{"formula": "cubic Li₂MgH₄", "sg": "Fd3̄m", "xc": "HSE", "calculated band gap [eV]": 4.94}
{"formula": "rhombohedral BaPb₃S₄", "sg": "R3̄m", "xc": "HSE", "calculated band gap [eV]": 1.53}
{"formula": "AlTeI", "sg": "P21/c", "xc": "HSE", "calculated band gap [eV]": 3.14}
{"formula": "tetragonal NaLi₂Sb", "sg": "I4̄m2", "xc": "r²SCAN", "calculated band gap [eV]": 1.16}